formula  space group  method  V/N [Å^3/atom]
Ta3Nb3Ga2N2  Cm  r2SCAN  14.4